DFT results

Within r²SCAN, B3 Ca5 F1 O9 (space group Cm, monoclinic) ([100], [010] shear strain component = +4.5%) is found to have a mean distance to the nearest neighbour of 1.688 Å, a shortest distance from F to its first shell of neighbours of 2.349 Å and a longest distance from F to its first shell of neighbours of 2.457 Å.